Calculated properties

hydroxylated monoclinic ZrO2(001) with 7.5 bridging OH/nm², reaction O-H* + AlCl3 → O-AlCl2* + HCl (first ligand exchange), A = 1.07 nm² per surface cell by transition-state theory on r²SCAN+rVV10 (remark: this method missed its lab check on barriers; a higher saddle may lie on the way; a lower path may exist) => log k (base 10, s⁻¹) referenced to the adsorbed state, T = 100 °C 2.5, log k (base 10, s⁻¹) referenced to the adsorbed state, T = 200 °C 5.0, log k (base 10, s⁻¹) referenced to the adsorbed state, T = 300 °C 6.6, log k (base 10, s⁻¹) referenced to the adsorbed state, T = 400 °C 7.8
bare CoSi2(111), ending in a Si-Co-Si trilayer, ordered monolayer of the phosphonic acid C4H11O3P (R-PO(OH)2 → RPO3H* + ½ H2, R = butyl), 3.28 molecules/nm², 2 per cell by r²SCAN+rVV10 on rev-vdW-DF2 geometries (remark: not checked against measurements) => WF of the uncoated surface 5.34 eV
α-Ga2O3 (R-3c) with Zr at 6.25% of the Ga positions and a dopant density of 2.6 × 10²¹ /cm³, periodically doped with neutral impurities, r2SCAN cell parameters from before doping, excluding SOC by HSE06 on r²SCAN geometries (remark: not checked against measurements) => Fermi energy referenced to the CBM (RBA, dopant-free host, same electron density) 1.841 eV, N(EF) of the undoped host with rigid bands filled to the same electron concentration 2.9e+21 per eV per cm³
transfer of C2H5 from Al(C2H5)2(Cp)* to the surface, leaving Al(C2H5)(Cp)* and C2H5*, on Al/Rh-terminated RhAl(110) by optB88-vdW//rev-vdW-DF2 (remark: the same calculation in rev-vdW-DF2 missed its lab check; an adsorbate's ring lies on the surface, and has nearly left its metal) => reaction barrier measured from the adsorbed reactant 0.28 eV
an O vacancy near the interface of Al2O3 on Si(001), 0.5 Å into the amorphous Al2O3 from interface 2, the lower (001) face of Si against Al2O3, at a site bonded to 1 Al + 1 Si by TASK (remark: one site in one model; one charge is only metastable; includes a wider rearrangement of the stack; the same calculation in HSE06 missed its lab check) => E(+1/0) − EV, with EV of Si -1.45 eV
α-cristobalite SiO2(101) with a single-silanol density of 4.9 nm⁻², band of the umbrella of CH3 bonded to N (4 modes per cell) at the reacting site after the step O-Mo(NMe2)3* → O-MoH(NMe2)2* + MeN=CH2 (earlier: Mo(NMe2)4 binds at O-H and loses NMe2 as HNMe2), in-plane cell area of 1.6 nm² by GGA-PBEsol (remark: such values missed their lab check in r2SCAN+rVV10; the product may have lower forms) => intensity-weighted band centre (harmonic) 1366 1/cm
slab model of the orthorhombic Pca21 HfO2 (010) surface (free-standing, 2 cation layers), bare slab, in-plane cell relaxed, areas taken before relaxation, polar axis [001] by r²SCAN+rVV10 (remark: this method missed its lab check; the film left that phase as it relaxed, and what it became depends on the search) => deviation of the cation interplanar spacing d_1,2 from its bulk value (planes indexed from the surface, averaged over the two film surfaces) 2.6 %
2-atom Al cluster on H-passivated Si(111) with one H per surface Si atom, lowest-energy structure found, unreacted with the surface by rev-vdW-DF2 (remark: the same calculation in r2SCAN+rVV10 missed its lab check; the intact adatom is only metastable; rests on an intact structure that is metastable against reacting with the surface) => binding energy per atom relative to isolated adatoms (positive = bound) 0.42 eV, binding energy of one atom to the rest of the adsorbed cluster, relative to an isolated adatom (positive if bound) 0.83 eV